Simulation summary

NiPd5Al6 (space group Immm) / DFT-r2SCAN / C11 278 GPa / C12 148 GPa / C13 88.1 GPa / C22 219 GPa / C23 149 GPa / C33 275 GPa
Nb2PdAu (space group Cmmm) / DFT-r2SCAN / C44 121 GPa / C55 29.4 GPa / C66 121 GPa
ScCu2Si (space group Cmcm) / DFT-r2SCAN / C44 65.0 GPa / C55 96.7 GPa / C66 52.6 GPa
Ba2Rh5B4 (space group Fmmm) / DFT-r2SCAN / C44 66.1 GPa / C55 67.6 GPa / C66 69.4 GPa
claudetite II (As2O3) (space group P2_1/c) / r2SCAN+rVV10 / C46 -2.9 GPa
Ca5Mg4In (space group P4/mmm) / DFT-r2SCAN / C11 39.7 GPa / C12 22.5 GPa / C13 24.2 GPa / C33 36.5 GPa / C44 31.8 GPa / C66 29.9 GPa
MgAu7 (space group Fm-3m) / DFT-r2SCAN / C11 155 GPa / C12 132 GPa / C44 25.7 GPa
SrYPt2Ga2 (space group P-3m1) / DFT-r2SCAN / C11 150 GPa / C12 90.6 GPa / C13 57.6 GPa / C33 85.0 GPa / C44 28.5 GPa / C14 2.8 GPa